{"formula": "YMgRhAu intermetallic", "sg": "#216", "xc": "r2SCAN", "imaginary part of the interband dielectric function at 0.5 eV": 66, "imaginary part of the interband dielectric function at 0.75 eV": 22, "imaginary part of the interband dielectric function at 1 eV": 10, "imaginary part of the interband dielectric function at 1.25 eV": 8.2, "imaginary part of the interband dielectric function at 1.5 eV": 9.5, "imaginary part of the interband dielectric function at 2 eV": 7.9}
{"formula": "Zr₃TaRu₄ intermetallic", "sg": "#166", "xc": "r2SCAN", "imaginary part of the interband dielectric function at 3 eV": 22, "imaginary part of the interband dielectric function at 5 eV": 15}
{"formula": "La₃GeSe₂", "sg": "#71", "xc": "r2SCAN+rVV10", "imaginary part of the interband dielectric function at 3 eV": 6.5, "imaginary part of the interband dielectric function at 5 eV": 7.6}
{"formula": "UFe₂P₂ (uranium iron phosphide)", "sg": "#139", "xc": "r2SCAN", "imaginary part of the interband dielectric function at 0.5 eV": 26, "imaginary part of the interband dielectric function at 0.75 eV": 29, "imaginary part of the interband dielectric function at 1 eV": 27, "imaginary part of the interband dielectric function at 1.25 eV": 30, "imaginary part of the interband dielectric function at 1.5 eV": 26, "imaginary part of the interband dielectric function at 2 eV": 19}
{"formula": "TiIr₅ intermetallic", "sg": "#65", "xc": "r2SCAN", "imaginary part of the interband dielectric function at 3 eV": 29, "imaginary part of the interband dielectric function at 5 eV": 8.1}
{"formula": "Ca2Mg3Ni2", "sg": "C2/m", "xc": "r2SCAN", "imaginary part of the interband dielectric function at 3 eV": 6.9, "imaginary part of the interband dielectric function at 5 eV": 2.5}
{"formula": "CaYRhGe₂ (calcium yttrium rhodium germanide)", "sg": "#12", "xc": "r2SCAN", "imaginary part of the interband dielectric function at 3 eV": 11, "imaginary part of the interband dielectric function at 5 eV": 7.1}
{"formula": "PdPtAuZn", "sg": "F-43m", "xc": "r2SCAN", "imaginary part of the interband dielectric function at 0.5 eV": 28, "imaginary part of the interband dielectric function at 0.75 eV": 29, "imaginary part of the interband dielectric function at 1 eV": 32, "imaginary part of the interband dielectric function at 1.25 eV": 29, "imaginary part of the interband dielectric function at 1.5 eV": 22, "imaginary part of the interband dielectric function at 2 eV": 17}
{"formula": "CaIr₄Bi₁₂ intermetallic", "sg": "#204", "xc": "r2SCAN+rVV10", "imaginary part of the interband dielectric function at 0.5 eV": 40, "imaginary part of the interband dielectric function at 0.75 eV": 21, "imaginary part of the interband dielectric function at 1 eV": 23, "imaginary part of the interband dielectric function at 1.25 eV": 30, "imaginary part of the interband dielectric function at 1.5 eV": 40, "imaginary part of the interband dielectric function at 2 eV": 31}
{"formula": "ScMo₆S₈ (scandium molybdenum sulfide)", "sg": "#148", "xc": "r2SCAN", "imaginary part of the interband dielectric function at 0.5 eV": 9.5, "imaginary part of the interband dielectric function at 0.75 eV": 3.0, "imaginary part of the interband dielectric function at 1 eV": 2.7, "imaginary part of the interband dielectric function at 1.25 eV": 8.9, "imaginary part of the interband dielectric function at 1.5 eV": 11, "imaginary part of the interband dielectric function at 2 eV": 16}
{"formula": "Ca₂Rh₅InAs₂ (calcium rhodium indium arsenide)", "sg": "#127", "xc": "r2SCAN", "imaginary part of the interband dielectric function at 0.5 eV": 43, "imaginary part of the interband dielectric function at 0.75 eV": 34, "imaginary part of the interband dielectric function at 1 eV": 29, "imaginary part of the interband dielectric function at 1.25 eV": 24, "imaginary part of the interband dielectric function at 1.5 eV": 24, "imaginary part of the interband dielectric function at 2 eV": 19}
{"formula": "WRuAl", "sg": "Cmcm", "xc": "r2SCAN", "imaginary part of the interband dielectric function at 0.5 eV": 54, "imaginary part of the interband dielectric function at 0.75 eV": 24, "imaginary part of the interband dielectric function at 1 eV": 24, "imaginary part of the interband dielectric function at 1.25 eV": 16, "imaginary part of the interband dielectric function at 1.5 eV": 15, "imaginary part of the interband dielectric function at 2 eV": 18}